DFT results

With G₀W₀@r²SCAN, we obtain for CuPdO2 (Pmna) (start: r²SCAN) a G₀W₀(r²SCAN) bandgap of 1.74 eV, a minimum spin-conserving direct band gap (r2SCAN+G0W0) of 1.91 eV, an exchange splitting of the conduction band minimum from G0W0 on top of r2SCAN of 0.00 eV and a spin splitting ΔE_VBM (G₀W₀/r²SCAN) of 0.00 eV.